Calculated properties

r²SCAN+rVV10 run on InAg3F6 in R3, No. 146 finished: electron density-of-states effective mass = 0.45 m0, hole DOS mass = 13.55 m0, minimum energy separation to the next conduction band for states near the CBM = 4.62 eV, lightest principal electron mass = 0.42 m0, electron effective mass in the heaviest direction = 0.53 m0, absolute CBM offset between spin channels = 0.00 eV
r2SCAN run on Al3YC3 in R3m, No. 160 finished: G-modulus = 127 GPa, Young's modulus = 302 GPa
r²SCAN's harmonic phonons run on ErOF in Pnma, No. 62 (remark: 4f levels left out) finished: ΔEg(ZPR) at fixed lattice constants with r²SCAN phonons = -492 meV, band gap renormalization at room temperature (fixed lattice, r2SCAN phonons) = -637 meV
r2SCAN run on Hf2ZrO6 in P21/c finished: electronic dielectric constant = 4.65, lowest Γ-point optical vibrational wavenumber = 64 1/cm, highest optical phonon frequency for q → 0 including the nonanalytic term = 807 1/cm
r²SCAN+rVV10 run on In4SbAs3 in P21/m, No. 11, (100) slab (remark: perhaps lowered by a distortion) finished: surface energy per unit area = 0.45 J m-2
r2SCAN run on PdNaP2 in C2/c, No. 15 finished: E_form = -0.52 eV/atom
r²SCAN+rVV10 run on NbTeSI2 in P-1, No. 2 finished: magnetization M = 0.00 μ_B/atom
PBEsol run on Ti7TeO16 in Cm, No. 8 finished: magnetization M = 0.00 μ_B/atom